Computed values

Calculations on L12 PtNi3 (space group Pm-3m) with PBEsol+DMFT yield a long-time d-shell moment in the paramagnet (maximum over sites) of 0.307 μ_B and a largest unscreened (instantaneous) d-shell local moment of 1.054 μ_B.

With PBEsol+DMFT, we obtain for neutral Mn on the Co site (Mn<sub>Co</sub>) in Al<sub>3</sub>Co<sub>2</sub>Mn (space group P4/mmm) (periodic cell with 24 atoms) a long-time d-shell moment in the paramagnet (maximum over sites) of 2.117 μ_B and a largest unscreened (instantaneous) d-shell local moment of 2.661 μ_B.

Calculations on a vanadium-on-Hf substitution (site 2 of 2) in NbHf<sub>5</sub>N<sub>6</sub> (space group R32) (1 in every 20 substituted) with PBEsol+DMFT yield a long-time d-shell moment in the paramagnet (maximum over sites) of 0.404 μ_B and a largest unscreened (instantaneous) d-shell local moment of 1.741 μ_B.

Calculations on Bi substituting for Cu in L12 PdCu3 (space group Pm-3m) (1 in 24) with PBEsol+DMFT yield a long-time d-shell moment in the paramagnet (maximum over sites) of 0.000 μ_B and a largest unscreened (instantaneous) d-shell local moment of 0.595 μ_B.

With PBEsol+DMFT, we obtain for epsilon-iron monosilicide (space group P2<sub>1</sub>3) a long-time d-shell moment in the paramagnet (maximum over sites) of 0.289 μ_B and a largest unscreened (instantaneous) d-shell local moment of 1.621 μ_B.

With PBEsol+DMFT, we obtain for the (1 1 0) face of ZnRh<sub>3</sub>Cr<sub>2</sub> (space group P4/mmm) (thickness t = 4.2 Å) a long-time d-shell moment in the paramagnet (maximum over sites) of 3.234 μ_B and a largest unscreened (instantaneous) d-shell local moment of 3.557 μ_B.

Calculations on a S-on-B substitution (S<sub>B</sub>) in Fe<sub>3</sub>ZrB<sub>2</sub> (space group P6/mmm) (1 in every 12 substituted) with PBEsol+DMFT yield a long-time d-shell moment in the paramagnet (maximum over sites) of 0.522 μ_B and a largest unscreened (instantaneous) d-shell local moment of 1.795 μ_B.

Calculations on orthorhombic copper germanate (space group Pmma) with PBEsol+DMFT (remark: not the ground state) yield a long-time d-shell moment in the paramagnet (maximum over sites) of 0.862 μ_B and a largest unscreened (instantaneous) d-shell local moment of 0.941 μ_B.

With PBEsol+DMFT, we obtain for Sr2Ni2SbAsN (space group P1) a long-time d-shell moment in the paramagnet (maximum over sites) of 0.100 μ_B, a largest unscreened (instantaneous) d-shell local moment of 1.073 μ_B and a quasiparticle mass renormalization of 1.254.

Calculations on a Cl-on-O substitution (Cl<sub>O</sub>) in Ru<sub>2</sub>BaO<sub>6</sub> (space group P-31m) (Cl doping level: 16.7%) with PBEsol+DMFT yield a long-time d-shell moment in the paramagnet (maximum over sites) of 0.670 μ_B and a largest unscreened (instantaneous) d-shell local moment of 1.727 μ_B.

Calculations on Mo substituting for Mn in MnFeAs (space group F-43m) (1 in 8) with PBEsol+DMFT yield a long-time d-shell moment in the paramagnet (maximum over sites) of 2.893 μ_B and a largest unscreened (instantaneous) d-shell local moment of 3.240 μ_B.

Calculations on the (1 0 0) face of InNi<sub>5</sub> (space group Cmmm) (thickness t = 3.6 Å) with PBEsol+DMFT yield a long-time d-shell moment in the paramagnet (maximum over sites) of 0.475 μ_B, a largest unscreened (instantaneous) d-shell local moment of 1.025 μ_B and a quasiparticle mass renormalization of 3.098.

With PBEsol+DMFT, we obtain for Ni3InSnS2 (space group R-3m) a long-time d-shell moment in the paramagnet (maximum over sites) of 0.051 μ_B and a largest unscreened (instantaneous) d-shell local moment of 0.982 μ_B.

Calculations on a Nb-on-Ge substitution (Nb<sub>Ge</sub>) in α-germanium selenide (space group Pnma) (Nb doping level: 25%) with PBEsol+DMFT yield a long-time d-shell moment in the paramagnet (maximum over sites) of 0.204 μ_B and a largest unscreened (instantaneous) d-shell local moment of 1.739 μ_B.

With PBEsol+DMFT, we obtain for MnRuBi4 (space group P2/m) a long-time d-shell moment in the paramagnet (maximum over sites) of 3.477 μ_B and a largest unscreened (instantaneous) d-shell local moment of 3.622 μ_B.

With PBEsol+DMFT, we obtain for an Y-on-La substitution (Y<sub>La</sub>) (site 2 of 2) in Ni<sub>4</sub>Co<sub>2</sub>La<sub>3</sub> (space group C2/m) (1 in every 9 substituted) a long-time d-shell moment in the paramagnet (maximum over sites) of 0.435 μ_B and a largest unscreened (instantaneous) d-shell local moment of 1.501 μ_B.

With PBEsol+DMFT, we obtain for a neutral Zr-site vacancy (V<sub>Zr</sub>) in CrZrGe (space group P31m) (periodic cell with 27 atoms) a long-time d-shell moment in the paramagnet (maximum over sites) of 3.190 μ_B and a largest unscreened (instantaneous) d-shell local moment of 3.541 μ_B.

Calculations on Cu<sub>4</sub>FeSe<sub>3</sub>S (space group Cm) with PBEsol+DMFT (remark: doubtful: differences from other cells or methods may come from unequal k-meshes, smearings or other settings) yield a long-time d-shell moment in the paramagnet (maximum over sites) of 2.804 μ_B and a largest unscreened (instantaneous) d-shell local moment of 2.971 μ_B.

Calculations on a Pt-on-Co substitution (Pt<sub>Co</sub>) (12-fold site) in Co<sub>9</sub>YSi<sub>2</sub> (space group I4<sub>1</sub>/amd) (1 in every 18 substituted) with PBEsol+DMFT yield a long-time d-shell moment in the paramagnet (maximum over sites) of 0.408 μ_B and a largest unscreened (instantaneous) d-shell local moment of 1.482 μ_B.

With PBEsol+DMFT, we obtain for a vanadium-on-Nb substitution in AlCo<sub>4</sub>Nb (space group F-43m) (1 in every 4 substituted) a long-time d-shell moment in the paramagnet (maximum over sites) of 0.280 μ_B and a largest unscreened (instantaneous) d-shell local moment of 1.956 μ_B.

With PBEsol+DMFT, we obtain for Ni<sub>6</sub>PdFe<sub>2</sub> (space group C2/m) a long-time d-shell moment in the paramagnet (maximum over sites) of 2.534 μ_B and a largest unscreened (instantaneous) d-shell local moment of 2.754 μ_B.

With PBEsol+DMFT, we obtain for a neutral Mn-site vacancy (v<sub>Mn</sub>) in Ga<sub>2</sub>MnV<sub>3</sub>C<sub>2</sub> (space group P3m1) (periodic cell with 32 atoms) a long-time d-shell moment in the paramagnet (maximum over sites) of 1.267 μ_B and a largest unscreened (instantaneous) d-shell local moment of 2.289 μ_B.

Calculations on the (1 0 0) face of ZnNi<sub>8</sub>Ir<sub>2</sub> (space group C2/m) (thickness t = 12.2 Å) with PBEsol+DMFT yield a long-time d-shell moment in the paramagnet (maximum over sites) of 0.380 μ_B, a largest unscreened (instantaneous) d-shell local moment of 1.049 μ_B and a quasiparticle mass renormalization of 1.770.

Calculations on Cd2Mn3O8 (space group C2/m) with PBEsol+DMFT (remark: not the ground state) yield a long-time d-shell moment in the paramagnet (maximum over sites) of 2.961 μ_B and a largest unscreened (instantaneous) d-shell local moment of 3.156 μ_B.